Simulation summary

Crystal  Symmetry  System  Functional  Remark  Result
Sb4O2S2TeSe  Cm, No. 8  uniaxially strained by +1% along [010]  rVV10  -  theoretical bandgap 0.73 eV
ZnPtTi  Cmcm, No. 63  -  HSE06 hybrid DFT  -  theoretical bandgap 0.00 eV
Tl2CdSiSe4  I-42m, No. 121  -  HSE06 hybrid DFT  -  theoretical minimum vertical band gap 1.415 eV
HgHfO3  R-3c  -  SevenNet-l3i5 (machine-learned potential)  -  bulk modulus K 174 GPa
RhRuHf2  P4/mmm, No. 123  -  MS-PBEl  -  density of states within about 0.2 eV of the Fermi energy 0.650 states/eV per atom; avg. Fermi velocity vF 4.326 10⁵ m/s
BaAu2SiTe3Se  P1  -  DFT (PBEsol)  -  arithmetic mean of the Voigt and Reuss shear moduli 10.51 GPa; E_Hill 27.89 GPa; Voigt-Reuss-Hill Poisson ratio ν_VRH 0.327; polycrystalline P-wave velocity 2.400 km/s; vt (polycrystal) 1.216 km/s
Al4Ga4TeSe7  P3m1, No. 156  -  PET-MAD-S 1.6+D3(BJ) (machine-learned potential)  -  elastic constant C44 8.17 GPa; Voigt-Reuss-Hill Poisson ratio ν_VRH 0.249
GaAuS2  Cc, No. 9  -  r2SCAN meta-GGA  doubtful: two programs disagree under PBEsol  avg. NN distance rNN 2.297 Å
MoWTi6C4  R3m, No. 160  -  r2SCAN meta-GGA  -  volume per atom 12.9 A^3/atom
NiRuSc2  Fm-3m, No. 225  -  DFT-LDA  -  volume per atom 15.0 A^3/atom
Al2Se5  I4/m, No. 87  -  DFT (PBEsol)  -  ΔHf -0.56 eV atom⁻¹
TaZn2N3  Cmc2_1, No. 36  -  rev-vdW-DF2  -  ΔHf -0.61 eV atom⁻¹